First-principles data

r2SCAN-D4/SMD//B3LYP-D4 with no outer waters run on the aqueous conversion of [Cd(C5H7O2)(H2O)5]⁺ (pentagonal bipyramidal, singlet, ligand bound by 2 carbonyl O) to [Cd(C5H7O2)(H2O)4]⁺ (octahedral, singlet, ligand bound by 2 carbonyl O), balanced by liquid water; ligand, in any protonation state: acetylacetonate (remark: not checked against measurements) finished: change in standard Gibbs free energy at 25 °C = -16.7 kJ mol⁻¹